Simulation summary

When CH3CH2I adsorbed on Ru(0001) precovered with 1.9 (MeCp) per nm² (1.59 nm² cell) is calculated with RPBE//rev-vdW-DF2 (remark: the same calculation in rev-vdW-DF2 missed its lab check on clean surfaces), the binding energy to the surface (negative if bound) is -0.14 eV. When AlH3(N(CH3)3) on the Cl-covered Mo(110) surface (8.0 Cl nm⁻²) (periodic surface cell of 1.12 square nanometres) is calculated with rev-vdW-DF2 (remark: this method missed its lab check on clean surfaces; the layer rearranges into a higher form than its reference, and a lower one may exist; it may split as it lands), the binding energy to the surface (negative if bound) is -1.78 eV. When Rh(Me-amd)(CO)2 adsorbed on Rh(111) precovered with 10.2 H per nm² (1.57 nm² cell, Me-amd: N,N'-dimethylacetamidinate) is calculated with rev-vdW-DF2 (remark: this method missed its lab check on clean surfaces; a ligand is bound by another atom than usual), the binding energy to the surface (negative if bound) is -3.26 eV and the coverage-induced change in adsorption energy from the clean surface (positive if weaker) is 0.30 eV. When atomic I adsorbed on Ir(111) precovered with 1.9 (MeCp) per nm² (1.61 nm² cell) is calculated with optB88-vdW//rev-vdW-DF2 (remark: the same calculation in rev-vdW-DF2 missed its lab check on clean surfaces), the binding energy to the surface (negative if bound) is -2.87 eV. We ran r2SCAN+rVV10//rev-vdW-DF2 on SiH2Cl2 adsorbed on Si-terminated PtSi(011) (axes b < a < c) precovered with 3.8 CH3 per nm² (periodic surface cell of 1.58 square nanometres) (remark: the same calculation in rev-vdW-DF2 missed its lab check on clean surfaces) and found that its binding energy to the surface (negative if bound) is -0.45 eV and its coverage-induced change in adsorption energy from the clean surface (positive if weaker) is -0.05 eV. We ran rev-vdW-DF2//r2SCAN+rVV10 on Sn(NMe2)4 adsorbed on bare GaN(10-10) (not dissociated, surface concentration 1.01E14 cm-2) (remark: not checked against measurements) and found that its ΔE_ads (negative means binding) is -4.14 eV. We ran r2SCAN+rVV10//rev-vdW-DF2 on Ni(CH2CHCH2)2 adsorbed on Ni/Si-terminated NiSi(111) precovered with 2.6 H per nm² (1.16 nm² cell) (remark: the same calculation in rev-vdW-DF2 missed its lab check on clean surfaces; the layer rearranges into a higher form than its reference, and a lower one may exist) and found that its binding energy to the surface (negative if bound) is -2.58 eV and its coverage-induced change in adsorption energy from the clean surface (positive if weaker) is 0.98 eV. When H2 adsorbed on the Al-terminated (110) face of Al3Ti after preadsorption of 8.6 CH3 species per nm² (periodic surface cell of 1.4 square nanometres) is calculated with optB88-vdW//rev-vdW-DF2 (remark: the same calculation in rev-vdW-DF2 missed its lab check on clean surfaces; the layer has a lower arrangement that the search missed; the layer is metastable), the binding energy to the surface (negative if bound) is -0.08 eV and the coverage-induced change in adsorption energy from the clean surface (positive if weaker) is -0.02 eV. We ran rev-vdW-DF2//r2SCAN+rVV10 on RuCp2 adsorbed on InP(100)-(2×2), ending in P dimers with one H each (not dissociated, surface concentration 0.72E14 cm-2) (remark: not checked against measurements) and found that its ΔE_ads (negative means binding) is -0.59 eV. We ran r2SCAN+rVV10//rev-vdW-DF2 on NbBr5 adsorbed on the Si-terminated (10-12) face of NbSi2 after preadsorption of 3.3 N(CH3)2 species per nm² (periodic surface cell of 1.53 square nanometres) (remark: the same calculation in rev-vdW-DF2 missed its lab check on clean surfaces; the layer rearranges into a higher form than its reference, and a lower one may exist; it may split as it lands; the search may have missed a lower arrangement of the layer) and found that its binding energy to the surface (negative if bound) is -1.96 eV. When AlCl3 adsorbed on Al/Ni-terminated NiAl(110) precovered with 1.2 iPr-amd per nm² (1.64 nm² cell, iPr-amd: N,N'-diisopropylacetamidinate) is calculated with RPBE//rev-vdW-DF2 (remark: the same calculation in rev-vdW-DF2 missed its lab check on clean surfaces), the binding energy to the surface (negative if bound) is 0.33 eV. We ran r2SCAN+rVV10 on ZrCl4 adsorbed on Ge(100)-(2×1), with one SH and one H on each dimer, and every SH on the same side of the row (coverage 0.78 per nm², intact) (remark: not checked against measurements) and found that its ΔE_ads (negative means binding) is -0.95 eV. We ran r2SCAN+rVV10//rev-vdW-DF2 on Si2H6 adsorbed on Si-terminated CoSi2(111) precovered with 3.4 acac per nm² (1.49 nm² cell, acac: acetylacetonate) (remark: the same calculation in rev-vdW-DF2 missed its lab check on clean surfaces; the layer has a lower arrangement that the search missed) and found that its binding energy to the surface (negative if bound) is -0.26 eV. We ran optB88-vdW//rev-vdW-DF2 on AlH3(N(CH3)3) adsorbed on Al-terminated Al3Ta(110) precovered with 5.7 I per nm² (periodic surface cell of 1.4 square nanometres) (remark: the same calculation in rev-vdW-DF2 missed its lab check on clean surfaces; the layer rearranges into a higher form than its reference, and a lower one may exist; an adsorbed state may be short-lived) and found that its binding energy to the surface (negative if bound) is -1.70 eV. We ran ωB97M-V//r2SCAN+rVV10 on EtOH adsorbed on chlorinated α-Al2O3(0001), with 5.1 terminal Cl and 5.1 bridging OH per nm² (not dissociated, surface concentration 0.73E14 cm-2) (remark: not checked against measurements) and found that its ΔE_ads (negative means binding) is -1.13 eV. When Al(N(CH3)2)2(dmap) adsorbed on Al-terminated Ni2Al3(10-11) (dmap: 1-dimethylamino-2-propoxide) is calculated with r2SCAN+rVV10//rev-vdW-DF2 (remark: the same calculation in rev-vdW-DF2 missed its lab check), the binding energy to the surface (negative if bound) is -3.19 eV and the E_form (ref. Al(s), CH4(g), H2O(g), NH3(g), H2(g)) is 4.09 eV.